## Hf3Se4Te2 [C2/m], external pressure of 2 GPa
r2SCAN+D3(BJ) results
longest Te bond length in the first coordination shell: 2.859 Å
volumetric strain: -5.859 %

## SbTeSe4 [C2/c], +1.5% biaxial strain in the (001) plane
r2SCAN+D3(BJ) results
longest Te bond length in the first coordination shell: 2.836 Å
lattice strain perpendicular to the (001) planes: -1.512 %

## PbCd2STe2 [Imm2], (001) plane strained biaxially by +1%
HSE06 results
longest Te bond length in the first coordination shell: 3.121 Å
lattice strain perpendicular to the (001) planes: -1.454 %

## TlRbLi2TeSe [Pm], +3% biaxial strain in the (001) plane
PBEsol results
longest Te bond length in the first coordination shell: 2.894 Å
lattice strain perpendicular to the (001) planes: -1.276 %

## SiTe [C2], -0.5% uniaxial strain along [100]
HSE06+D3 results
longest Te bond length in the first coordination shell: 2.523 Å
average transverse strain: 0.157 %

## Cd6S2SeTe3 [Cm], -1% biaxial strain in the (001) plane
r²SCAN results
longest Te bond length in the first coordination shell: 2.872 Å
lattice strain perpendicular to the (001) planes: 1.278 %

## Ge3Sn2SeTe4 [Imm2], (001) plane strained biaxially by +3%
HSE06 results
longest Te bond length in the first coordination shell: 3.404 Å
lattice strain perpendicular to the (001) planes: -2.010 %

## Sc2Sb2Se3Te3 [Pm], external pressure of 2 GPa
r2SCAN+D3(BJ) results
longest Te bond length in the first coordination shell: 3.027 Å
volumetric strain: -5.563 %

## dibismuth tritelluride [C2]
HSE06+D3 results
longest Te bond length in the first coordination shell: 3.266 Å

## MgHg2Zn3Te6 [Pmm2], external pressure of 2 GPa
HSE06 results
longest Te bond length in the first coordination shell: 2.788 Å
volumetric strain: -4.119 %

## Zr2N2Te [Immm], (001) plane strained biaxially by +1%
HSE06 results
longest Te bond length in the first coordination shell: 2.991 Å
lattice strain perpendicular to the (001) planes: -0.778 %

## PdTe5 [C2/m], +1% biaxial strain in the (001) plane
r²SCAN results
longest Te bond length in the first coordination shell: 3.689 Å
lattice strain perpendicular to the (001) planes: -0.824 %

## WReS2Te2 [Cm], external pressure of 2 GPa
r2SCAN+D3(BJ) results
longest Te bond length in the first coordination shell: 2.762 Å
volumetric strain: -4.005 %

## Lu4AsTe3 [Cmmm], external pressure of 1 GPa
r²SCAN results
longest Te bond length in the first coordination shell: 3.201 Å
volumetric strain: -1.273 %

## ordered As2Te1.5S1.5 [Cm], (001) plane strained biaxially by +2.4%
HSE06+D3 results
longest Te bond length in the first coordination shell: 3.067 Å
lattice strain perpendicular to the (001) planes: -1.584 %

## BeCdHg4Zn2Te8 [Cm], external pressure of 4 GPa
r²SCAN results
longest Te bond length in the first coordination shell: 2.802 Å
volumetric strain: -7.597 %

## Cd3GeS3Te [Amm2], (001) plane strained biaxially by -3%
HSE06 results
longest Te bond length in the first coordination shell: 2.859 Å
lattice strain perpendicular to the (001) planes: 5.286 %

## scandium sesquitelluride [Fddd], (100) plane strained biaxially by +1.5%
HSE06 results
longest Te bond length in the first coordination shell: 2.981 Å
lattice strain perpendicular to the (100) planes: -0.930 %

## ordered ZnSe0.2Te0.8 [Cm], uniaxial strain ∥ [001]: +3%
r²SCAN results
longest Te bond length in the first coordination shell: 2.695 Å
average transverse strain: -0.626 %

## PbSn2ZnTe4 [Pmm2], at 1.5 GPa
r²SCAN results
remark: doubtful: two programs disagree under PBEsol
longest Te bond length in the first coordination shell: 3.286 Å

## Ag2GeSiTe4 [Fmm2], uniaxial strain ∥ [001]: -2%
HSE06 results
longest Te bond length in the first coordination shell: 2.915 Å